First-principles data

Calculations on a complex of interstitial H and N substituting for As in GaAs (charge 0, spin 1/2, about C3v symmetry, nucleus: As with 4 Ga at 2.43 to 2.45 Å, 2.43 Å from the atom with the most spin, mean of 3 alike) with hybrid DFT (HSE06) (remark: the isotropic part lacks core polarization; in a test radical the isotropic part was over 25% off the all-electron value) yield a principal ⁷⁵As hyperfine value (smallest in size) of 52.1 MHz, a principal ⁷⁵As hyperfine value (middle in size) of 56.4 MHz and a principal ⁷⁵As hyperfine value (largest in size) of 97.1 MHz.